First-principles data

| formula | symmetry | system | functional | remark | surface formation energy [J m-2] |
|---|---|---|---|---|---|
| Ge2IrPd | Pmn21 | (1 0 0) slab, slab thickness = 5.4 Å | HISS+SOC | doubtful: it includes the strain energy of another functional's geometry | 1.7 |
| BRbS3 | P21/c | (0 0 1) slab, slab thickness = 11.2 Å | DFT (PBEsol) | - | 0.4 |
| RhTi2 | Cmcm | (0 0 1) slab, slab thickness = 10.9 Å | DFT (PBEsol) | - | 2.1 |
| Mg6Sr2Zn3 | P-62m | (10-10) slab, slab thickness = 22.1 Å | MACE-MPA-0 (machine-learned potential) | - | 0.5 |
| SrCu2Si2 | I4/mmm | (100) surface, 6.2 Å film | HSE06 hybrid DFT | doubtful: it includes the strain energy of another functional's geometry | 1.1 |
| Co2Nb2Rh | P4/mbm | (1 0 0) slab, slab thickness = 10.1 Å | SevenNet-0 (machine-learned potential) | - | 2.0 |
| Ca2O4Zr | Pbam | (0 1 0) slab, slab thickness = 14.7 Å | HSEsol | doubtful: it includes the strain energy of another functional's geometry | 1.2 |
| CoCu3Ni | R3m | (11-20) slab, slab thickness = 7.4 Å | MACE-MPA-0 (machine-learned potential) | - | 1.9 |
| Ge2PdY2 | P4/mbm | (1 0 0) slab, slab thickness = 13.5 Å | BLYP | doubtful: it includes the strain energy of another functional's geometry | 0.7 |
| Ca2Au3Zn6 | P-62m | (10-10) surface, 19.8 Å film | r2SCAN+SOC | doubtful: it includes the strain energy of another functional's geometry | 1.0 |
| In2LaMgPd4 | R-3m | (11-20) slab, slab thickness = 9.1 Å | PET-OMAD-S (machine-learned potential) | - | 1.0 |
| Ti5NbCo4 | P4/mmm | (110) surface, 4.2 Å film | DFT (PBEsol) | - | 2.0 |
| SrPtAuAl5 | Imm2 | (100) surface, 6.2 Å film | PET-OMAD-S (machine-learned potential) | - | 1.1 |
| AlB2 | P6/mmm | (10-11) surface, 10.2 Å film | SevenNet-l3i5 (machine-learned potential) | - | 1.3 |
| Cl3K2Tl | Immm | (0 0 1) slab, slab thickness = 13.3 Å | HISS | doubtful: it includes the strain energy of another functional's geometry | 0.3 |
| Ca4AuSnN2 | Amm2 | (010) surface, 3.5 Å film | HSEsol | doubtful: it includes the strain energy of another functional's geometry | 0.9 |
| cubic Ba2CaO6W | - | (1 1 0) slab, slab thickness = 5.9 Å | PET-OMAD-S (machine-learned potential) | - | 1.0 |
| O6RaSb2 | P-31m | (11-20) slab, slab thickness = 8.0 Å | HSE06 hybrid DFT | - | 1.1 |
| Ba2H3I | P-3m1 | (11-20) slab, slab thickness = 4.4 Å | DFT (PBEsol) | - | 0.4 |
| GeSbTa | P4/nmm | (1 0 0) slab, slab thickness = 9.3 Å | r2SCAN meta-GGA | - | 1.5 |
| Co2Ni3Pt2 | R-3m | (11-20) slab, slab thickness = 3.9 Å | EAM (force field) | - | 2.5 |
| As2SrZn2 | I4/mmm | (1 0 1) slab, slab thickness = 11.5 Å | MS-PBEl | doubtful: it includes the strain energy of another functional's geometry | 0.5 |
| Rh2Sn2Sr | I4/mmm | (1 0 0) slab, slab thickness = 6.6 Å | HISS | doubtful: it includes the strain energy of another functional's geometry | 1.2 |
| AlCo2Si | Fm-3m | (1 1 0) slab, slab thickness = 7.9 Å | r2SCAN meta-GGA | doubtful | 2.0 |